Simulation summary

evGW0@PBEsol run on rhombohedral CB₄Cl₆O (space group R3m), under an applied pressure of 1 GPa finished: calculated direct gap Eg,dir = 6.902 eV